| compound | system | method | remark | result |
|---|---|---|---|---|
| amorphous phase of In-Ga-Zn-O with 1:2:1 cation stoichiometry | O atom (neighbours Ga at 1.84 Å (which has 3 O), Zn at 1.91 Å (4 O), Zn at 1.92 Å (4 O); 3.19 Å from the defect) at an O vacancy (charge +1; the missing O was bonded to 1 In and 2 Ga; nearest metals Ga at 1.7 Å, In at 2.7 Å, Ga at 2.9 Å, Ga at 3.0 Å and Zn at 3.1 Å) | LAK on r²SCAN geometries | not checked against measurements; a learned potential made the glass; this form is never the stable one in HSE06 | isotropic ¹⁷O hyperfine constant a_iso -46.9 MHz; smallest-magnitude principal component of the oxygen-17 hyperfine interaction -36.7 MHz; intermediate-magnitude principal component of the oxygen-17 hyperfine interaction -36.9 MHz; principal ¹⁷O hyperfine coupling constant of largest magnitude -67.0 MHz |
| O vacancy in monoclinic HfO2(010) stack with TiN(001) electrodes and 3.7 extra O per nm² | within the monoclinic HfO2 layer, d = 6.7 Å from the electrode's outermost plane, interface 2, 3 Hf neighbours, 9.4×10¹³ cm^-2 | HSE06 | one site in one model; includes a wider rearrangement of the stack; a lone defect's would differ; not checked against measurements | E_f(E_F,electrode) relative to molecular O2 5.78 eV; gettering energy of this site's O into the electrode on an inner N site, the N moving towards the interface or into it (negative if exothermic) 6.81 eV; ΔE_scav for O from this site into a N vacancy already present in the electrode (< 0 favourable) 1.98 eV; reaction energy for moving this site's oxygen atom to the nearer interface (negative = exothermic) 3.54 eV |
| SiBr adsorbed on the Si-terminated C54 TiSi2(111) surface | - | optB88-vdW//rev-vdW-DF2 | the same calculation in rev-vdW-DF2 missed its lab check | formation energy (gas-phase references: SiH4, HBr, H2) -0.95 eV |
| the aqueous cleavage of the In-As bond of In(OH)2(H2O)-AsH2 (a cluster model of InAs) by water (helped by NH3) | 3 further explicit waters, etchant at 1 mol/L, a path on which the metal first binds the new group | r²SCAN-D4/SMD//B3LYP-D4 | this method missed its lab check; the metal has fewer neighbors than in many solids, so may react far more easily than its film; the metal may hold too few waters; ωB97M-V's barriers on metals are below measured ones | Δ‡G at 25 °C (greatest increase from the reactants or any preceding local minimum) 95.0 kJ mol⁻¹; log₁₀(k_TST/s⁻¹) per bond (25 °C, [etchant] = 1 M) -3.8 |